Simulation summary

At the PBEsol level, a neutral Ti-on-V antisite in Ti2V3Fe (space group R-3m) (24-atom cell, from the pure elements) shows a formation enthalpy of 0.47 eV.
At the r2SCAN level, a neutral Al vacancy (next to 4 As) in Al6As5Sb (space group C222) (24-atom cell, from the pure elements) shows a formation enthalpy of 4.24 eV.
At the optB88-vdW level, a neutral vacant ruthenium site in Zr₄RuPd (space group No. 123) (24-atom cell, from the pure elements) (remark: doubtful: it includes the strain energy of another functional's geometry) shows a formation enthalpy of 1.80 eV.
According to r2SCAN+SOC, neutral palladium on the indium site in Zr₃Pd₂In (space group No. 123) (24-atom cell, from the pure elements) (remark: doubtful: it includes the strain energy of another functional's geometry) has a formation enthalpy of 0.22 eV.
At the PBEsol+D3(BJ) level, a neutral vacant thallium site in LaHg₂Tl (space group No. 225) (32-atom cell, from the pure elements) (remark: doubtful: it includes the strain energy of another functional's geometry) shows a formation enthalpy of 1.57 eV.
At the r2SCAN level, a neutral Pt vacancy in Ti2Pt3Pd3 (space group P63/mmc) (48-atom cell, from the pure elements) shows a formation enthalpy of 2.55 eV.
At the HSE06 level, a neutral vacant sulfur site in KMgAgS₂ (space group No. 13) (40-atom cell, from the pure elements) shows a formation enthalpy of 3.03 eV.
At the PBEsol level, a neutral vacant fluorine site (1-fold site) in thallium tetrafluoroaluminate (space group No. 15) (24-atom cell, from the pure elements) shows a formation enthalpy of 5.52 eV.
At the PBEsol level, a neutral vacant lanthanum site (14-fold site) in La₆CoTe₂ (space group No. 157) (27-atom cell, from the pure elements) shows a formation enthalpy of 1.91 eV.
At the PBEsol level, a neutral Ba vacancy in Ba4Sb3 (space group I-43d) (28-atom cell, Ba-rich) shows a formation enthalpy of 3.60 eV.
At the optB88-vdW level, a neutral Pd-on-In antisite in Pd2Au3In3 (space group P31m) (24-atom cell, from the pure elements) (remark: doubtful: it includes the strain energy of another functional's geometry) shows a formation enthalpy of 0.28 eV.
At the SevenNet-0+D3(BJ) (machine-learned potential) level, neutral zinc on the cadmium site (site 3 of 3) in ordered Cd₀.₇₅Zn₀.₂₅Se₀.₅Te₀.₅ (space group No. 25) (32-atom cell, from the pure elements) shows a formation enthalpy of -0.07 eV.